the Pd-Ag-Bi compound Pd4AgBi (No. 12) was studied in r²SCAN, where its mean Bader basin volume (Pd) equals 16.6 Å³, its mean Bader basin volume (Ag) equals 15.7 Å³ and its mean Bader basin volume (Bi) equals 18.9 Å³. Within r2SCAN+rVV10, C16H15ClN2O2S (P-1) is found to have a field gradient Vzz (S) of 17.7 ×10²¹ V/m², a field gradient's asymmetry (S) of 0.77, a quadrupole coupling size (S) of 29.7 MHz, a highest NQR line (S) of 16.3 MHz, a field gradient Vzz (Cl) of 35.2 ×10²¹ V/m² and a field gradient's asymmetry (Cl) of 0.12. The 193Ir Mössbauer spectrum of YIr2In5 (Immm) was studied in r²SCAN, where its isomer shift against Ir metal (Ir) equals -0.11 mm/s. Within r²SCAN, the Ti-Pd-Zn compound TiPd2Zn (No. 225) is found to have a reflectance (450 nm) of 40 %, a reflectance (550 nm) of 48 %, a reflectance (633 nm) of 53 % and a reflectance (650 nm) of 52 %. Within r2SCAN with spin–orbit coupling, the cesium strontium cadmium antimonide Cs2SrCdSb2 (No. 26) is found to have a valence spin splitting of 12 meV, a valence spin splitting coefficient α of 0.46 eV Å, a conduction spin splitting of 5 meV and a conduction spin splitting coefficient α of 0.41 eV Å. the erbium nickel germanide ErNiGe3 (No. 65) was studied in r²SCAN, where its energy of formation equals -0.59 eV/atom. Within r²SCAN, Ag3Ca3Sb2As (No. 189) is found to have a mean Bader basin volume (Ca) of 14.4 Å³, a mean Bader basin volume (Ag) of 23.1 Å³, a mean Bader basin volume (Sb) of 37.3 Å³ and a mean Bader basin volume (As) of 27.4 Å³. EuRaSi4N7 (No. 186) was studied in r²SCAN, where its mean Bader basin volume (Ra) equals 24.4 Å³, its mean Bader basin volume (Eu) equals 14.7 Å³, its mean Bader basin volume (Si) equals 3.6 Å³ and its mean Bader basin volume (N) equals 15.6 Å³. Within HSE06, MgRb2Br3Cl (No. 71) is found to have a calculated band gap of 5.37 eV. Within r²SCAN, PaK2Si3O9 (No. 176) is found to have a mean Bader basin volume (K) of 21.4 Å³, a mean Bader basin volume (Pa) of 17.9 Å³, a mean Bader basin volume (Si) of 2.8 Å³ and a mean Bader basin volume (O) of 17.9 Å³. Within r²SCAN, Mo2MnFe3 (P63/mmc) is found to have a field gradient Vzz (Mo) of 1.04 ×10²¹ V/m², a field gradient's asymmetry (Mo) of 0.00, a quadrupole coupling size (Mo) of 0.552 MHz, a highest NQR line (Mo) of 0.166 MHz, a field gradient Vzz (Mn) of -0.73 ×10²¹ V/m² and a field gradient's asymmetry (Mn) of 0.00. Cr2O5 (P-1) was studied in r2SCAN+U+rVV10, where its largest spin moment within a sphere equals 0.75 μB.